{"compound": "O-vacancy defect close to the Al2O3 (amorphous)/ZnO(11-20) heterointerface", "system": "3.8 Å from the interface 1 plane, in ZnO, coordinated to 4 Zn", "method": "r2SCAN", "remark": "one site in one model; the same calculation in HSE06 missed its lab check", "transition level above valence band of ZnO (+2/0) [eV]": 0.73}